Simulation summary

We ran harmonic transition-state theory on RPBE//rev-vdW-DF2 on the reaction Si3H8* → SiH3SiH2* + SiH3* on Si-terminated CoSi2(111) (remark: a bond is so stretched that an adsorbate may be little more than its pieces) and found that its log10 of the reverse rate coefficient in s⁻¹ per surface site at 300 °C, for unit coverages of the reacting species is -8.0. We ran harmonic transition-state theory on optB88-vdW//rev-vdW-DF2 on MoO₂Cl₂(a) + H(a) → MoO₂Cl(a) + HCl(a) on tetragonal MoSi₂(112) (Si-terminated) (remark: the same calculation in rev-vdW-DF2 missed its lab check on barriers; the surface itself rearranges; a lower path, on which other bonds change too, may exist; only an estimate, as no saddle converged) and found that its log10 of the reverse rate coefficient in s⁻¹ per surface site at 300 °C, for unit coverages of the reacting species is -1.1. We ran harmonic transition-state theory on RPBE//rev-vdW-DF2 on the reaction Ru(CH2CHCH2)2(cod)* + O* → Ru(CH2CHCH2)(CH2CCH2)(cod)* + OH* on Ru(0001) (cod: 1,5-cyclooctadiene) (remark: a bond is so stretched that an adsorbate may be little more than its pieces) and found that its log10 of the reverse rate coefficient in s⁻¹ per surface site at 300 °C, for unit coverages of the reacting species is -0.6. When the reaction Ti(N(CH3)2)3(Cp)* → Ti(N(CH3)2)2(Cp)* + N(CH3)2* on Al-terminated γ-TiAl(110) is calculated with harmonic transition-state theory on RPBE//rev-vdW-DF2 (remark: may include the slab's own magnetism), the log10 of the reverse rate coefficient in s⁻¹ per surface site at 300 °C, for unit coverages of the reacting species is -4.3 and the log10 of the reaction probability per incident gas molecule at 300 °C is -22.5. We ran harmonic transition-state theory on RPBE//rev-vdW-DF2 on the surface reaction SiBr₂(CH₃)₂_ads → SiBr(CH₃)₂_ads + Br_ads on single-crystal Mo(110) (remark: the barrier may be too low, as DFT didn't follow the whole path) and found that its log10 of the reverse rate coefficient in s⁻¹ per surface site at 300 °C, for unit coverages of the reacting species is 10.4 and its log10 of the reaction probability per incident gas molecule at 300 °C is -8.4. We ran harmonic transition-state theory on r2SCAN+rVV10//rev-vdW-DF2 on SiICH₂CHCH₂(a) → SiCH₂CHCH₂(a) + I(a) on NiSi(111)-Ni/Si (remark: the same calculation in rev-vdW-DF2 missed its lab check on barriers; a pose that displaces a surface atom is lower; the saddle has no imaginary mode on a rigid slab; the surface itself rearranges) and found that its log10 of the reverse rate coefficient in s⁻¹ per surface site at 300 °C, for unit coverages of the reacting species is 9.0. When the reaction C2H4* → CH2CH* + H* on Ir(111) precovered with 3.9 C per nm² (1.03 nm² cell) is calculated with harmonic transition-state theory on RPBE//rev-vdW-DF2 (remark: the layer rearranges into a lower form than its reference; the search may have missed a lower arrangement of the layer), the log10 of the reverse rate coefficient in s⁻¹ per surface site at 300 °C, for unit coverages of the reacting species is 9.9. We ran harmonic transition-state theory on r2SCAN+rVV10//rev-vdW-DF2 on HCHO_ad → HCO_ad + H_ad on TiSi₂(021) (C49 phase, Si termination, axes b > c > a) (remark: the same calculation in rev-vdW-DF2 missed its lab check on barriers) and found that its log10 of the reverse rate coefficient in s⁻¹ per surface site at 300 °C, for unit coverages of the reacting species is 5.9 and its log10 of the reaction probability per incident gas molecule at 300 °C is 0.0. We ran harmonic transition-state theory on RPBE//rev-vdW-DF2 on the reaction CCHC* → CHC* + C* on Si-terminated HfSi(210) (axes b < c < a) (remark: the surface itself rearranges) and found that its log10 of the reverse rate coefficient in s⁻¹ per surface site at 300 °C, for unit coverages of the reacting species is 6.5. We ran harmonic transition-state theory on r2SCAN+rVV10//rev-vdW-DF2 on AlFI(a) → AlI(a) + F(a) on CoAl(110)-Al/Co (remark: the same calculation in rev-vdW-DF2 missed its lab check on barriers; the slab's lower magnetic state isn't used) and found that its log10 of the reverse rate coefficient in s⁻¹ per surface site at 300 °C, for unit coverages of the reacting species is 11.1. We ran harmonic transition-state theory on r2SCAN+rVV10//rev-vdW-DF2 on the reaction Mo(NH2)(CO)3* → Mo(NH2)(CO)2* + CO* on Mo/N-terminated β-Mo2N(001) (remark: the same calculation in rev-vdW-DF2 missed its lab check on barriers; the surface itself rearranges) and found that its log10 of the reverse rate coefficient in s⁻¹ per surface site at 300 °C, for unit coverages of the reacting species is 3.0. We ran harmonic transition-state theory on RPBE//rev-vdW-DF2 on Nb(CH₃)₃* → Nb(CH₃)₂* + CH₃* on Si-terminated NbSi₂(10-12) (remark: a bond is so stretched that an adsorbate may be little more than its pieces; an earlier saddle may be higher; only an estimate, as no saddle converged) and found that its log10 of the reverse rate coefficient in s⁻¹ per surface site at 300 °C, for unit coverages of the reacting species is 5.9. We ran harmonic transition-state theory on r2SCAN+rVV10//rev-vdW-DF2 on the reaction TiCl4* + AlH3* → AlH3Cl* + TiCl3* on Al-terminated Al3Ti(110) (remark: the same calculation in rev-vdW-DF2 missed its lab check on barriers; may include the slab's own magnetism) and found that its log10 of the reverse rate coefficient in s⁻¹ per surface site at 300 °C, for unit coverages of the reacting species is 6.9. We ran harmonic transition-state theory on optB88-vdW//rev-vdW-DF2 on the surface reaction SiH₃F_ads → SiH₂F_ads + H_ads on single-crystal Rh(111) (remark: the same calculation in rev-vdW-DF2 missed its lab check on barriers; it probably has a faster way to split; no saddle was found on the path; a reactant or product has no intact minimum; further bonds break past the saddle) and found that its log10 of the reverse rate coefficient in s⁻¹ per surface site at 300 °C, for unit coverages of the reacting species is 2.5. When the reaction Cu(vtms)* → Cu* + vtms* on Al-terminated θ-CuAl2(001) (vtms: vinyltrimethylsilane, SiC5H12) is calculated with harmonic transition-state theory on rev-vdW-DF2 (remark: this method missed its lab check on barriers; the surface itself rearranges; the saddle has no imaginary mode on a rigid slab), the log10 of the reverse rate coefficient in s⁻¹ per surface site at 300 °C, for unit coverages of the reacting species is 8.0. When the reaction Al(Me-amd)Cl2* → AlCl2* + Me-amd* on Al/Rh-terminated RhAl(110) (Me-amd: N,N'-dimethylacetamidinate) is calculated with harmonic transition-state theory on RPBE//rev-vdW-DF2 (remark: a lower minimum than the products' lies just after the saddle), the log10 of the reverse rate coefficient in s⁻¹ per surface site at 300 °C, for unit coverages of the reacting species is 10.4.